First-principles data

r2SCAN gives La2AgGa (P4/mmm) a bulk modulus of 54 GPa.

r2SCAN gives FeIr (C2/m) a bulk modulus of 241 GPa.

r2SCAN gives Zr3MnAl3Si2 (P-62m) a bulk modulus of 127 GPa.

r2SCAN predicts that Sr2Ni3CuAs4 (P-4m2) has a bulk modulus of 96 GPa.

r2SCAN predicts that CuTaF6 (R-3) has a bulk modulus of 16 GPa.

r2SCAN predicts that Zr4CN (I4_1md) has a bulk modulus of 171 GPa.

r2SCAN gives Mg2ZrZn4 (Immm) a bulk modulus of 76 GPa.

r²SCAN+rVV10 gives La5CSe4 (I4) a bulk modulus of 75 GPa.